GeSe$_2$ glass, reaction Se-Se + HCl → Se-Cl + H-Se of one molecule with one Se-Se bond, at one 2.35 Å bond picked as typical, with the attacked Se bonded to 1 Se and 1 Ge, and the leaving Se to 1 Se and 1 Ge at an angle of 99° to the bond, in the product
functional: r2SCAN+rVV10
remark: a learned potential made the glass
Bader charge of the attacked Se: 0.01 e
Bader charge of the leaving Se: -0.28 e
Bader charge of the molecule's Cl: -0.36 e
Bader charge of the transferred H: 0.06 e